First-principles data

[EAM (force field)] AuAg (space group P-6m2): atomic volume = 17 A^3/atom
[r2SCAN+D3(BJ)-ATM] GaTeCl (space group Pnnm), isolated sheet, layer count 3: hole eff. mass (directional harmonic avg.) = 0.328 m_e
[HSE06@PBE] ordered Al0.625Ga0.375Te0.25Se0.375S0.375 (space group P3m1): calculated energy gap = 1.2 eV
[r²SCAN] A15 Nb3Al (space group Pm-3n), neutral Nb-on-Al antisite, 32-atom cell, Al-rich: E_form = 0.7 eV
[GGA-PBEsol] (11-20) NiFe surface (space group P-6m2), 8.6 Å thick: net spin moment = 1.7 μB per atom
[PET-OMAD-S (machine-learned potential)] CaHgAs (space group P-62m): elastic stiffness c44 = 13.12 GPa
[GGA-PBEsol] Ni2In3 (space group P-3m1), neutral In vacancy (11-fold site), 30-atom cell, Ni-rich (remark: doubtful): E_form = 1.3 eV
[GGA-PBE] wurtzite GaAs, Bi_As center, -1.2% biaxial strain in the (0001) plane, 1/36 doping: lattice constant a = 4.001 Å, c-axis length = 6.726 Å, mean dopant-site bond length (CN = 4) = 2.655 Å, lattice volume change on a per-atom basis = 0.451 %